Calculated properties

Q: What does binary-encounter-Bethe (BEB) theory on G0W0 levels//ωB97X-D3(BJ) give for gaseous AlH(PH3) (name: hydrido(phosphine)aluminium) (remark: not checked against measurements)?
A: The total EI cross section (50 eV) is 10.3 Å², the total EI cross section (70 eV) is 9.89 Å², the total EI cross section (100 eV) is 8.85 Å², the total EI cross section (200 eV) is 6.26 Å², the total EI cross section (500 eV) is 3.37 Å² and the total EI cross section (1000 eV) is 1.97 Å².

Q: What does binary-encounter-Bethe (BEB) theory on G0W0 levels//ωB97X-D3(BJ) give for gaseous InH(NEt2) (name: (diethylamido)hydridoindium) (remark: not checked against measurements)?
A: The total EI cross section (50 eV) is 18.9 Å², the total EI cross section (70 eV) is 19.8 Å², the total EI cross section (100 eV) is 19.2 Å², the total EI cross section (200 eV) is 15.3 Å², the total EI cross section (500 eV) is 9.07 Å² and the total EI cross section (1000 eV) is 5.53 Å².

Task: estimate the binary-encounter-Bethe (BEB) theory on G0W0 levels//ωB97X-D3(BJ) result for gaseous VCp (name: (cyclopentadienyl)vanadium) (remark: not checked against measurements).
Answer: total EI cross section (50 eV) 16.1 Å², total EI cross section (70 eV) 16.6 Å², total EI cross section (100 eV) 16.0 Å², total EI cross section (200 eV) 12.6 Å², total EI cross section (500 eV) 7.47 Å² and total EI cross section (1000 eV) 4.55 Å²

Q: What does binary-encounter-Bethe (BEB) theory on G0W0 levels//ωB97X-D3(BJ) give for gaseous Ga(allyl)Me (name: (allyl)(methyl)gallium) (remark: not checked against measurements)?
A: The total EI cross section (50 eV) is 14.6 Å², the total EI cross section (70 eV) is 15.2 Å², the total EI cross section (100 eV) is 14.6 Å², the total EI cross section (200 eV) is 11.6 Å², the total EI cross section (500 eV) is 6.95 Å² and the total EI cross section (1000 eV) is 4.30 Å².

Task: estimate the binary-encounter-Bethe (BEB) theory on Hartree-Fock orbitals with an ωB97M-V threshold result for gaseous MoCl(NCMe)2 (name: bis(acetonitrile)chloromolybdenum) (remark: not checked against measurements).
Answer: total EI cross section (50 eV) 18.0 Å², total EI cross section (70 eV) 19.3 Å² and total EI cross section (100 eV) 19.0 Å²

Q: What does binary-encounter-Bethe (BEB) theory on G0W0 levels//ωB97X-D3(BJ) give for gaseous ZrCp2 (name: bis(cyclopentadienyl)zirconium) (remark: not checked against measurements)?
A: The total EI cross section (50 eV) is 31.1 Å², the total EI cross section (70 eV) is 31.9 Å², the total EI cross section (100 eV) is 30.4 Å², the total EI cross section (200 eV) is 23.5 Å², the total EI cross section (500 eV) is 13.5 Å² and the total EI cross section (1000 eV) is 8.13 Å².

Q: What does binary-encounter-Bethe (BEB) theory on Hartree-Fock orbitals with an ωB97M-V threshold give for gaseous Co(CO)(NO)(CNMe) (name: carbonyl(methyl isocyanide)(nitrosyl)cobalt) (remark: not checked against measurements; its ionization threshold is unsure; spin-contaminated)?
A: The total EI cross section (50 eV) is 12.1 Å², the total EI cross section (70 eV) is 13.5 Å², the total EI cross section (100 eV) is 14.0 Å², the total EI cross section (200 eV) is 12.2 Å², the total EI cross section (500 eV) is 7.82 Å² and the total EI cross section (1000 eV) is 4.93 Å².

Task: estimate the binary-encounter-Bethe (BEB) theory on G0W0 levels//ωB97X-D3(BJ) result for gaseous IrMe3 (name: trimethyliridium) (remark: not checked against measurements).
Answer: total EI cross section (50 eV) 18.2 Å², total EI cross section (70 eV) 18.7 Å², total EI cross section (100 eV) 17.9 Å², total EI cross section (200 eV) 14.0 Å², total EI cross section (500 eV) 8.11 Å² and total EI cross section (1000 eV) 4.89 Å²